PBEsol run on CsMnCl3 (space group R-3m) (remark: not the ground state) finished: energy of formation = -1.51 eV per atom [expt.: formation enthalpy -228.8 kcal/mol (CsMnCl3-I, rhombohedral, 298 K, solution calorimetry)]
optB88-vdW run on CaTaO3 (space group Pm-3m, cubic) finished: energy of formation = -3.25 eV per atom
SCAN run on GdScTe2 (space group R-3m, rhombohedral) (remark: doubtful: it includes the strain energy of another functional's geometry) finished: energy of formation = -1.31 eV per atom
PBE run on IrPtNi2Si4 (space group Pm, monoclinic) finished: energy of formation = -0.60 eV per atom